First-principles data

- MnFe2CoPt2 [P4mm], (110) surface, 3.7 Å film: PBEsol net moment 2.1 μB per atom
- Au4CoFe [Pm]: r2SCAN net moment 0.9 μB per atom
- HfFeGe [I4/mmm], (100) surface, 3.7 Å film: PBEsol net moment 0.1 μB per atom
- Al2AgCuCo [Cmcm]: WC net moment 0.3 μB per atom